Computed values

When ordered SrIn0.25Al0.75 (Pmm2, No. 25) is calculated with r2SCAN meta-GGA, the electric field gradient V_zz at In is -6.30 ×10²¹ V/m², the In quadrupolar asymmetry parameter η_Q is 0.98, the In quadrupolar coupling constant C_Q (absolute value) is 118 MHz and the highest NQR transition frequency for In is 18.0 MHz.

When ZnIn2Sn (P4/mmm, No. 123) is calculated with r2SCAN meta-GGA, the average Bader volume of Zn is 18.4 Å³, the average Bader volume of In is 24.0 Å³ and the average Bader volume of Sn is 27.9 Å³.

We ran r2SCAN+rVV10 on Cd(O2)Cl2 (C2/m, No. 12) and found that its net magnetic moment μ is 0.00 μ_B/atom.

We ran r2SCAN+U on Co3B7O13Br (F222, No. 22) and found that its largest spin magnetic moment in an atom-centered sphere is 2.60 μ_B.

We ran r2SCAN meta-GGA on Dy2Fe2Si2C (C2/m, No. 12) (remark: metallic, and in good metals electrons carry most of the heat) and found that its B/G ratio is 1.39, its longitudinal wave speed c_L is 5.30 km s⁻¹, its S-wave velocity V_S is 3.21 km s⁻¹, its average elastic wave velocity v_m is 3.55 km s⁻¹, its Debye temperature (Θ_D) is 423 K and its minimum phonon thermal conductivity is 1.0 W/mK.

We ran r2SCAN shifted to the HSE06 gap on Ba2AlTeO6 (R-3m, No. 166) and found that its ordinary-ray index of refraction at a wavelength of 589 nm is 2.02 and its index of refraction for c-polarized light (589 nm) is 2.04.

We ran r2SCAN meta-GGA on Sc6P3SeS2 (C2/m, No. 12) and found that its imaginary part of the interband dielectric function at 3 eV is 7.9 and its imaginary part of the interband dielectric function at 5 eV is 8.0.

We ran r2SCAN+rVV10 on Fr2LiTlBr6 (Fm-3m, No. 225) and found that its calculated E_g is 0.98 eV.

We ran r2SCAN+SOC on Ba3Y2O5Br2 (I4/mmm, No. 139) and found that its valence-band spin splitting is 0.00 meV, its valence-band spin-splitting strength α_v is 0.00 eV Å, its conduction-band spin splitting is 0.00 meV and its k-linear conduction-band spin-splitting coefficient is 0.00 eV Å.

We ran r2SCAN meta-GGA on BiCu3Se3 (R-3, No. 148) and found that its E_hull is 67 meV atom⁻¹, its energy of cohesion is 3.27 eV/atom, its mass per unit volume is 7.18 g/cc and its formation enthalpy with spin-orbit coupling is -0.160 eV/atom. When BiCu3Se3 (phase not stated) is measured, the formation enthalpy is -155.9 kJ/mol (298 K, EMF).

When Y2SbP (R-3m) is calculated with r2SCAN+rVV10, the minimum Y–P interatomic distance is 2.87 Å and the minimum Y–Sb interatomic distance is 3.06 Å.

When Cs2LiNiCl6 (P-3m1, No. 164) is calculated with r2SCAN+U+rVV10, the density of states at the Fermi level is 0.37 per eV per atom.

We ran r2SCAN meta-GGA on Ni6Pd5Pt (Immm, No. 71) and found that its heat of formation is 0.01 eV/atom.

When NbVW2 (F-43m, No. 216) is calculated with r2SCAN meta-GGA, the occupation n_4d per Nb atom is 4.4, the occupied Nb 4d band centre relative to E_F is -2.12 eV, the occupation n_3d per V atom is 3.9, the occupied V 3d band centre relative to E_F is -1.34 eV, the occupation n_5d per W atom is 5.0 and the occupied W 5d band centre relative to E_F is -2.30 eV.

When Ba4GeSiS8 (Pmc21, No. 26) is calculated with r2SCAN+rVV10 shifted to the HSE06 gap, the RI at 589 nm (along a) is 2.33, the refractive index along the b axis at 589 nm is 2.27 and the index of refraction for c-polarized light (589 nm) is 2.33.

We ran r2SCAN+rVV10 on C26H28Cl2CuN4Se4 (P-1, No. 2) and found that its average Bader volume of N is 13.7 Å³, its average Bader volume of H is 6.4 Å³, its average Bader volume of Cu is 11.8 Å³, its average Bader volume of C is 10.1 Å³, its average Bader volume of Se is 30.1 Å³ and its average Bader volume of Cl is 34.1 Å³.